First-principles data

At the PBEsol + non-self-consistent spin-orbit coupling on rescaled r2SCAN geometries level, an unsupported 1.13-nm-thick nanosheet with (11-20) faces, made of molybdenum phosphide (#187) (7 atomic layers, with 5.6 F atoms/nm² adsorbed in an ordered layer on the top face, 300 K, current along [1-100]) (remark: not checked against measurements; functionals differ widely on its moments) shows a ballistic conductance per unit width at E − EF = -0.2 eV of 3.88 G₀/nm, a ballistic conductance per unit width at E − EF = -0.1 eV of 2.78 G₀/nm, a ballistic conductance per unit width at E − EF = +0.1 eV of 3.64 G₀/nm and a ballistic conductance per unit width at E − EF = +0.2 eV of 3.22 G₀/nm.